Simulation summary

crystal, space group, case, method, remark, isotropic ⁷³Ge hyperfine coupling a [MHz], axial ⁷³Ge hyperfine coupling b (A∥ = a + 2b) [MHz]
α-germanium, -, "platinum on a lattice site, at the measured lattice, charge -1, spin 1/2, about Cs symmetry, nucleus: Ge with 4 Ge at 2.45 to 2.49 Å, 3.85 Å from the atom with the most spin, mean of 2 alike", r²SCAN on HSE06 geometries, "sensitive to the k-mesh; rough, as it's sensitive to the k-mesh; the isotropic part lacks core polarization", -12.5, -1.08
rutile GeO2, P42/mnm, "Os on Ge's site, charge +1, spin 3/2, about D2h symmetry, nucleus: Ge with 6 O at 1.85 to 1.90 Å, 3.47 Å from the atom with the most spin, mean of 4 alike", PBEsol on HSE06 geometries, the ground state is unsure; not a gapped ground state in this method; the isotropic part lacks core polarization, -1.59, -0.14
low quartz (silica), -, "substitutional germanium impurity at the silicon site complexed with a substitutional hafnium impurity at the silicon site, charge -1, spin 1/2, about C1 symmetry, nucleus: Ge with 4 O at 1.79 to 1.96 Å, part of the defect and with the most spin", r²SCAN on HSE06 geometries, "a lower, rearranged state exists; the isotropic part lacks core polarization", -769, -16.4